Simulation summary

r²SCAN+rVV10 gives monoclinic MgIn<sub>2</sub>Se<sub>2</sub>S<sub>2</sub> (P2/m) a bulk modulus K of 57 GPa.

r²SCAN gives rhombohedral Ba<sub>6</sub>SrCa<sub>2</sub>Al<sub>6</sub>O<sub>18</sub> (R-3m) a cell volume per atom of 16.0 Å³ per atom.